Computed values

When the aqueous cleavage of the Ga-O bond of Ga(OH)2(H2O)-OIn(OH)2(H2O) (a cluster model of an oxide of In, Ga, Zn or Sn, such as IGZO or ITO) by HF with H3O⁺ (1 M pre-complexed etchant, +3 explicit H2O, new metal-ligand bond forms first) is calculated with ωB97M-V/SMD//B3LYP-D4 (remark: this method missed its lab check; the metal has fewer neighbors than in many solids, so may react far more easily than its film; the metal may hold too few waters; ωB97M-V's barriers on metals are below measured ones; forms with a further bridge, which can be much lower, were left out), the Gibbs energy barrier at 25 °C (largest rise from the reactants or any minimum reached first) is 29.1 kJ/mol and the log10 of the Eyring rate per bond in s⁻¹ (25 °C, 1 mol/L of preassociated etchant) is 7.7.
We ran HISS on the complex formed by a nitrogen atom occupying an oxygen lattice site and a tantalum atom occupying a hafnium lattice site (NO–TaHf) in monoclinic hafnium oxide in P2_1/c (on O bonded to 3 Hf at 2.08 Å on average, magnetization 0 μB per cell at charge +2 and 1 μB per cell at charge +1) (remark: one charge is never the lowest (negative U); a lower electronic state was found; one vibration describes it poorly; such values missed their lab check) and found that its Huang Rhys factor (charge +2, from the geometry of charge +1) is 34, its effective phonon energy (charge +2, along the +2/+1 configuration coordinate) is 73 meV, its Huang Rhys factor (charge +1, from the geometry of charge +2) is 94 and its effective phonon energy (charge +1, along the +2/+1 configuration coordinate) is 40 meV.